Computed values

Zr2MnCo6Sn3 (Immm, #71) by r2SCAN => density 8.932 g/cm³, mean distance to the nearest neighbour 2.635 Å, lattice constant a 4.367 Å, lattice constant b 6.163 Å, lattice constant c 13.08 Å, mean distance from the Mn site to its 8 nearest neighbours 2.626 Å
WMo2Cr (F-43m), -2.25% biaxial strain in the (001) plane by r2SCAN => density 12.47 g/cm³, mean distance to the nearest neighbour 2.646 Å, shortest distance from Mo to its first shell of neighbours 2.646 Å, longest distance from Mo to its first shell of neighbours 2.646 Å, strain normal to the (001) plane 1.489 %
AsVO4 (I4_1/amd, #141) by r2SCAN => density 4.407 g/cm³, mean distance to the nearest neighbour 1.782 Å, lattice constant a 6.748 Å, lattice constant c 6.283 Å, mean distance from the As site to its 8 nearest neighbours 2.272 Å
galena (PbS) (Fm-3m), +0.5% uniaxial strain along [110] by HSE06 => density 7.460 g/cm³, mean distance to the nearest neighbour 2.983 Å, shortest distance from S to its first shell of neighbours 2.983 Å, longest distance from S to its first shell of neighbours 2.988 Å, mean transverse strain -0.151 % [experimental value: unstrained PbS (cubic, Fm-3m): density 7.5 g/cm³]
AgInTe2 (R-3m, #166) by PBEsol => density 7.617 g/cm³, mean distance to the nearest neighbour 2.939 Å, lattice constant a 4.199 Å, lattice constant c 20.47 Å, mean distance from the In site to its 6 nearest neighbours 3.017 Å [experimental value: AgInTe2 (chalcopyrite, I-42d): density 6.12 g/cm³ (X-ray)]
IrPdMg2 (Fm-3m, #225) by r2SCAN => density 9.561 g/cm³, mean distance to the nearest neighbour 2.696 Å, lattice constant a 6.225 Å, mean distance from the Mg site to its 8 nearest neighbours 2.696 Å
BaSrCa2O2Se2 (P3m1, #156) by HSE06 => density 3.908 g/cm³, mean distance to the nearest neighbour 2.422 Å, lattice constant a 4.268 Å, lattice constant c 13.34 Å, mean distance from the Se site to its 3 nearest neighbours 2.809 Å
Mo7Au (P4/mmm, #123) by r2SCAN => density 11.36 g/cm³, mean distance to the nearest neighbour 2.712 Å, lattice constant a 6.284 Å, lattice constant c 3.216 Å, mean distance from the Mo site to its first shell of neighbours 2.864 Å
Al6TeSe5 (C2/m, #12) by r2SCAN => density 4.502 g/cm³, mean distance to the nearest neighbour 2.672 Å, lattice constant a 6.777 Å, lattice constant b 11.74 Å, lattice constant c 6.744 Å, β of the conventional cell 109.9 °
Ba2AgAuP2 (P-6m2, #187) by r2SCAN => density 6.833 g/cm³, mean distance to the nearest neighbour 2.860 Å, lattice constant a 4.464 Å, lattice constant c 9.032 Å, mean distance from the P site to its 3 nearest neighbours 2.577 Å
Be2PbS3 (P-3m1, #164) by r2SCAN => density 5.409 g/cm³, mean distance to the nearest neighbour 2.441 Å, lattice constant a 3.497 Å, lattice constant c 9.319 Å, mean distance from the Be site to its 6 nearest neighbours 2.379 Å
Mg2NiPd (Fm-3m) by r2SCAN => density 6.027 g/cm³, mean distance to the nearest neighbour 2.674 Å, lattice constant a 6.176 Å, mean distance from the Pd site to its 8 nearest neighbours 2.674 Å
Sc4SnO8 (C2/m, #12) by r2SCAN => density 4.299 g/cm³, mean distance to the nearest neighbour 2.038 Å, lattice constant a 11.90 Å, lattice constant b 3.173 Å, lattice constant c 10.34 Å, β of the conventional cell 122.4 °
SrTiIrGa (F-43m, #216) by HSE06 => density 9.239 g/cm³, mean distance to the nearest neighbour 2.852 Å, lattice constant a 6.586 Å, mean distance from the Sr site to its 8 nearest neighbours 2.852 Å
BaLaAgO4 (I4mm) by r2SCAN => density 6.843 g/cm³, mean distance to the nearest neighbour 2.195 Å, lattice constant a 4.102 Å, lattice constant c 12.92 Å, mean distance from the Ag site to its 6 nearest neighbours 2.131 Å
PbGeTe3 (P-31m, #162) by r²SCAN+rVV10 => density 6.738 g/cm³, mean distance to the nearest neighbour 2.678 Å, lattice constant a 7.290 Å, lattice constant c 7.096 Å, mean distance from Pb to its 6 nearest neighbours 3.182 Å
Ti2Ge (P6_3/mmc, #194) by r2SCAN => density 5.982 g/cm³, mean distance to the nearest neighbour 2.620 Å, lattice constant a 4.488 Å, lattice constant c 5.357 Å, mean distance from the Ge site to its 11 nearest neighbours 2.785 Å
MgBr2 (R-3m, #166) by r²SCAN+D3(BJ) => density 3.858 g/cm³, mean distance to the nearest neighbour 2.664 Å, lattice constant a 3.819 Å, lattice constant c 18.82 Å, mean distance from the Br site to its 3 nearest neighbours 2.664 Å [experimental value: MgBr2 (P-3m1): density 3.72 g/cm³ (given as specific gravity)]
AgPN2 (I-42d, #122) by r2SCAN => density 6.306 g/cm³, mean distance to the nearest neighbour 1.828 Å, lattice constant a 4.862 Å, lattice constant c 7.434 Å, mean distance from the Ag site to its 4 nearest neighbours 2.397 Å
KIO3 (P6_3, #173) by r2SCAN => density 2.943 g/cm³, mean distance to the nearest neighbour 1.972 Å, lattice constant a 6.409 Å, lattice constant c 6.790 Å, mean distance from the K site to its 6 nearest neighbours 2.699 Å [experimental value: KIO3 (P1): density 3.89 g/cm³ (298 K)]
Li2InAsS4 (I-42m, #121) by r2SCAN => density 3.148 g/cm³, mean distance to the nearest neighbour 2.381 Å, lattice constant a 6.603 Å, lattice constant c 8.028 Å, mean distance from the In site to its 8 nearest neighbours 3.221 Å
Au3Sn (Pmmn, #59) by PBEsol => density 15.89 g/cm³, mean distance to the nearest neighbour 2.902 Å, lattice constant a 5.001 Å, lattice constant b 5.867 Å, lattice constant c 5.054 Å, mean distance from the Au site to its 12 nearest neighbours 2.971 Å
CaIn4BiSb (Cm) by PBEsol => density 7.374 g/cm³, mean distance to the nearest neighbour 3.191 Å, lattice constant a 10.97 Å, lattice constant b 4.351 Å, lattice constant c 8.000 Å, β of the conventional cell 101.9 °
Mo2WSi6 (C222) by r2SCAN => density 7.543 g/cm³, mean distance to the nearest neighbour 2.555 Å, lattice constant a 4.584 Å, lattice constant b 7.935 Å, lattice constant c 6.587 Å, mean distance from the Mo site to its 10 nearest neighbours 2.614 Å